Calculated properties

TiCoB4 (Pbam), (111) surface, no spin by r2SCAN -> surface energy 2.40 J/m2
BaCa2O3 (P-3m1), (10-12) surface by r2SCAN -> surface energy 0.50 J/m2
BeSiP2 (I-42d), (102) surface by r2SCAN+rVV10 -> surface energy 1.42 J/m2
KNb3O8 (potassium triniobate) (Cmcm), (010) face by r2SCAN+rVV10 -> surface energy 0.33 J/m2
thallium gallium iodide TlGa2I3 (P2_1/m), (101) face by r2SCAN+rVV10 -> surface energy 0.25 J/m2
Os-Ti-Al compound Os2TiAl (P4/mmm), (201) face by r2SCAN -> surface energy 3.15 J/m2
zirconium ruthenium carbide Zr3RuC (P4/mmm), (110) face by PBEsol -> surface energy 1.77 J/m2
Ni6Si2B(20-21) surface (P-62m), no spin by r2SCAN -> surface energy 2.21 J/m2
strontium iridium oxide Sr3IrO6 (P2_1/c), (001) face by r2SCAN -> surface energy 1.07 J/m2
Zr3B2N2 (P-6m2), (20-23) surface by r2SCAN -> surface energy 2.45 J/m2
magnesium silver antimonide Mg5Ag2Sb4 (P-42m), (101) face by r2SCAN -> surface energy 0.48 J/m2
zirconium nitride Zr2N (P4_2/mnm), (211) face by r2SCAN -> surface energy 2.19 J/m2
Gd-Fe-Ni compound GdFeNi4 (Pmma), (100) face by r2SCAN -> surface energy 1.93 J/m2
yttrium aluminum boride Y3AlB (Pm-3m), (210) face by r2SCAN -> surface energy 1.18 J/m2
CaMnAlF7 (P2/m), (21-1) surface by r2SCAN+U -> surface energy 0.56 J/m2
Cr3CoBe3B2 (P-62m), (11-21) surface by PBEsol -> surface energy 3.18 J/m2